MgO (magnesium monoxide) (space group No. 225), Mg-site Ga, charge +1 by r2SCAN -> O Bader charge (mean of 6 atoms, 2.0 Å from defect centre) -1.59 e, Mg Bader charge (mean of 9 atoms, 3.0 Å from defect centre) 1.67 e, Mg Bader charge (mean of 2 atoms, 4.2 Å from defect centre) 1.68 e
TaN(001)/amorphous HfO<sub>2</sub>/TaN(001) with an excess of 4.8 O atoms nm⁻², O atom (bonded to 1 Ta at 1.88 Å and 1 Hf at 2.04 Å with an angle of 109°; 1.8 Å into the amorphous HfO2 from the electrode's outer plane) in a stack by r2SCAN (remark: one small model of the interface; the stack has a lower, rebuilt form) -> ground-state QTAIM charge of O -1.22 e, electron gain on the core-hole atom in bands within about 1 eV of the Fermi level -0.02
monoclinic gallium sesquioxide, Ga-site P, charge +2, on the Ga site with 4 O at 1.84 to 1.87 Å by r2SCAN -> Bader charge of one O atom 1.5 Å from the defect center -1.50 e, O Bader charge (mean of 3 atoms, 1.6 Å from defect centre) -1.48 e, Ga Bader charge (mean of 2 atoms, 3.0 Å from defect centre) 1.93 e, O Bader charge (mean of 3 atoms, 3.3 Å from defect centre) -1.29 e, Ga Bader charge (mean of 2 atoms, 3.3 Å from defect centre) 2.01 e, Ga Bader charge (mean of 3 atoms, 3.4 Å from defect centre) 1.99 e
O-terminated TiN(111) (1 ML of O on the sites of the next N layer, with H on one third of the O atoms), surface O atom (bonded to 3 Ti, and to Hf of the adsorbate; 0.1 Å above the adsorbate-free surface's top heavy atom) beside intact adsorbed HfCl4, coverage 1.08 per nm² by r2SCAN on r2SCAN+rVV10 geometries (remark: an idealized termination) -> ground-state QTAIM charge of O -1.34 e, Bader charge of O with the core hole (hole charge included) -0.84 e